## HfZrO4 (Pc), interstitial N, net spin 0 μB at charge +3 and 1 μB at charge +2, in a metastable form at charge +3
r2SCAN results
remark: a lower electronic state was found; the host also self-traps holes; such energies were too low in their lab check
vertical photoionization energy (hole release from charge +3): 1.70 eV